DFT results

## NaBaZnBi intermetallic (space group #216)
MACE-MPA-0 (machine-learned potential) results
energy of formation: -0.4 eV/atom

## Cd5BeSSe5 (space group #156)
GGA-PBEsol results
energy of formation: -0.5 eV/atom

## CoAu7 intermetallic (space group #225)
HSE06 hybrid DFT results
remark: not the ground state
energy of formation: 0.0 eV/atom

## Ni3GeS4 (space group #7)
PET-OMat-S (machine-learned potential) results
energy of formation: -0.3 eV/atom

## La4Os4AlGa intermetallic (space group #5)
WC results
remark: doubtful: it includes the strain energy of another functional's geometry
energy of formation: -0.2 eV/atom

## Fe7Co2Al3 intermetallic (space group #12)
DFT-LDA results
remark: doubtful: it includes the strain energy of another functional's geometry
energy of formation: -0.3 eV/atom

## Sc4AlC2Pb (space group #187)
PET-OMAD-S (machine-learned potential) results
energy of formation: -0.5 eV/atom

## InAl3N3Sb (space group Cm)
r2SCAN-L results
remark: doubtful: it includes the strain energy of another functional's geometry
energy of formation: -0.7 eV/atom

## hafnium zirconium molybdenum selenide HfZrMoSe6 (space group #146)
r2SCAN+D3(BJ) results
energy of formation: -1.2 eV/atom

## ZrTiV3Pt intermetallic (space group #160)
PET-OMat-S (machine-learned potential) results
energy of formation: -0.4 eV/atom

## Pt7Al intermetallic (space group #225)
GGA-PBEsol results
energy of formation: -0.3 eV/atom

## NbRuCoAl9 (space group R3)
r2SCAN meta-GGA results
remark: doubtful: it includes the strain energy of another functional's geometry
energy of formation: -0.3 eV/atom

## rubidium potassium arsenide RbK5As2 (space group #156)
GGA-PBEsol results
energy of formation: -0.3 eV/atom

## NbCu3 intermetallic (space group #221)
r2SCAN meta-GGA results
remark: doubtful
energy of formation: 0.3 eV/atom

## Cs4KCuO2S (space group P4/mmm)
HSE06 hybrid DFT results
energy of formation: -1.0 eV/atom

## Mg3CdSn2O6 (space group P4mm)
rev-vdW-DF2 results
energy of formation: -1.8 eV/atom

## strontium lead oxide Sr3Pb2O7 (space group #63)
GGA-PBEsol results
energy of formation: -2.0 eV/atom

## BaSrZn2Sn2 intermetallic (space group #164)
vdW-DF3-opt2 results
remark: doubtful: it includes the strain energy of another functional's geometry
energy of formation: -0.6 eV/atom

## vanadium molybdenum oxide V2Mo2O7 (space group #12)
GGA-PBEsol results
energy of formation: -2.0 eV/atom

## aluminum molybdenum oxide Al6MoO12 (space group #148)
MS1 results
energy of formation: -2.8 eV/atom

## Zr3Ta3Ir2 intermetallic (space group #25)
r2SCAN+SOC results
remark: doubtful: it includes the strain energy of another functional's geometry
energy of formation: -0.5 eV/atom

## TiNi7 intermetallic (space group #187)
mBEEF results
remark: doubtful: it includes the strain energy of another functional's geometry
energy of formation: -0.2 eV/atom

## PdCo3SiGe3 (space group #8)
r2SCAN+rVV10 results
energy of formation: -0.1 eV/atom

## yttrium oxide Y4O3 (space group #139)
GGA-PBEsol results
energy of formation: -2.5 eV/atom